1. orthorhombic Pb2ZrSnO6 (Pmm2), under biaxial strain of -1% in the (001) plane: HSE calculated lowest direct bandgap 3.987 eV, directional harmonic mean hole mass ⟨1/mh*⟩⁻¹ 0.836 m_0, E(ε) − E(0) 2.633 meV atom⁻¹, avg. in-plane stress (+ = tension) -2.990 GPa
2. TeAsI (P21/m), +1.2% biaxial strain in the (100) plane: evGW@r2SCAN calculated lowest direct bandgap 1.438 eV
3. orthorhombic MoS3 (Pnma), under biaxial strain of +2.4% in the (001) plane: LDA calculated lowest direct bandgap 1.127 eV
4. monoclinic C6H5NO3 (P21/m), under 1 GPa: r2SCAN0 calculated lowest direct bandgap 4.870 eV